Calculated properties

tungsten silicide [P6/mmm, #191]; rSCAN; density of states within about 0.2 eV of the Fermi energy: 0.399 states/eV per atom
AlB$_{4}$N$_{3}$As$_{2}$ [Cm, #8]; GFN1-xTB (tight binding) (remark: doubtful: it relaxed to a cell whose proportions differ from the given one's by over 8%); frequency of the lowest Γ-point optical mode (negative values denote imaginary frequencies): -173.0 cm^-1
RuNi [P4/mmm, #123], strained +3% in shear between [001] and [100]; DFT (r2SCAN); mean nearest-neighbour (NN) spacing: 2.548 angstrom; minimum distance from Ni to its nearest neighbors: 2.548 angstrom; longest Ni–X distance (X = first-shell neighbor): 2.602 angstrom
Cu$_{3}$Ni [I4/mmm, #139], +1% uniaxial strain parallel to [100]; DFT (r2SCAN); unit-cell parameter c: 6.949 angstrom; crystal density: 9.251 g cm⁻³; mean nearest-neighbour (NN) spacing: 2.490 angstrom; minimum distance from Cu to its nearest neighbors: 2.490 angstrom; longest Cu–X distance (X = first-shell neighbor): 2.538 angstrom; average Poisson strain: -0.395 %
scheelite calcium wolframate; DFT-PBE (remark: doubtful); reciprocal of the direction-averaged inverse hole effective mass: 2.253 m₀
NiAs-type RhBi; DFT (r2SCAN) (remark: doubtful: differences from other cells or methods may come from unequal k-meshes, smearings or other settings; without LO-TO splitting); highest optical phonon frequency at Γ: 199 cm^-1
Pd$_{5}$PbSn [R3m, #160]; DFT-PBE; volume per atom: 18.4 Å3/atom
BaMgHfZrO$_{6}$ [Pmmm, #47]; MACE-MPA-0 (machine-learned potential); volume per atom: 14.4 Å3/atom
In$_{2}$NSb [R3m, #160], +0.75% uniaxial strain parallel to [11-20]; DFT-PBEsol (remark: doubtful); mean Fermi velocity ⟨v$_{F}$⟩: 5.179 10⁵ m/s
La$_{4}$Y$_{2}$O$_{9}$ [R3, #146], (0001) in-plane biaxial strain of -0.5%; DFT-PBEsol; reciprocal of the direction-averaged inverse hole effective mass: 2.288 m₀; strain energy per atom: 0.611 meV atom⁻¹; average of the two in-plane principal stresses (tension taken as positive): -1.286 GPa
TiSn3S4Se4 [C2/m], +2.4% uniaxial strain along [001]; DFT-PBEsol; strain energy per atom: 2.422 meV atom⁻¹; σ (uniaxial, tension positive): 1.508 GPa
B$_{7}$N$_{6}$P [I-4m2, #119]; PET-OMAD-S (machine-learned potential); second-order elastic constant C$_{44}$: 383.7 GPa
cobaltous sulfate [Cmcm, #63], FM spin arrangement; hybrid DFT (HSE06); computed E$_{g}$: 4.67 eV
CdSn$_{3}$O$_{4}$ [Pm-3m, #221]; PET-OMat-S (machine-learned potential); VRH shear modulus G: 31.25 GPa; Hill-averaged Young's modulus: 84.03 GPa; second-order elastic constant C$_{11}$: 140.1 GPa; second-order elastic constant C$_{12}$: 64.89 GPa; second-order elastic constant C$_{44}$: 27.62 GPa; Poisson's ratio (Voigt–Reuss–Hill average): 0.344
Si$_{6}$CGe$_{5}$ [P3m1, #156], (0001) in-plane biaxial strain of +1.6%; DFT-PBEsol; density of states within about 0.4 eV of the Fermi energy: 0.089 states/eV per atom
ordered Ba$_{0.5}$Ca$_{0.5}$TiO$_{3}$ [Imm2, #44]; rigid-ion Morse (force field) (remark: doubtful); longitudinal sound velocity v$_{l}$ (polycrystalline): 7.656 km/s; transverse wave speed c$_{T}$ in a polycrystalline solid: 4.349 km/s; Debye temperature from elastic wave velocities: 626.0 K
TaNbSb2 [Imm2], -0.8% biaxial strain in the (100) plane; PET-OMAD-S (machine-learned potential); volume per atom: 20.6 Å3/atom
InGaO$_{3}$ [R3c, #161], (11-20) in-plane biaxial strain of +0.8%; HSE06@PBE; computed E$_{g}$: 3.22 eV [lab value: unstrained InGaO3 (β-Ga2O3 type, C2/m): band gap 3.3 eV (approximate)]
YScAl$_{2}$N$_{4}$ [C2, #5]; SevenNet-0 (machine-learned potential); volume per atom: 11.2 Å3/atom
W$_{2}$MoO$_{9}$ [Cmmm, #65]; DFT (r2SCAN); ΔE$_{f}$: -2.16 eV atom⁻¹
BaAuInAs$_{2}$ [P3m1, #156]; optB88-vdW (remark: without LO-TO splitting); highest optical phonon frequency at Γ: 187 cm^-1
GaAlNAs [Pmm2, #25]; DFT (r2SCAN); density of states within about 0.2 eV of the Fermi energy: 0.118 states/eV per atom
Si3C2Sn [P3m1], at 2 GPa; rev-vdW-DF2; density of states within about 0.2 eV of the Fermi energy: 0.292 states/eV per atom
MoCoSi [F-43m, #216]; SevenNet-0 (machine-learned potential); volume per atom: 14.1 Å3/atom